Simulation summary

Li2SiAs2 [Fdd2], carriers: both
functional: HSE06
smallest HSE06 direct gap between the top two valence bands near the band edge: 0.15 eV

Li2Ca4SbAsO2 [P4/mmm], carriers: both
functional: HSE06
smallest HSE06 direct gap between the top two valence bands near the band edge: 0.55 eV
averaged effective mass of the heavier carrier type with the HSE06 hybrid functional: 0.24 m_e

Sr3PbO4 [Pm-3m]
functional: HSE06
remark: or more
smallest HSE06 direct gap between the top two valence bands near the band edge: 3.00 eV

germanium selenide [R-3m], carriers: holes
functional: HSE06
smallest HSE06 direct gap between the top two valence bands near the band edge: 2.65 eV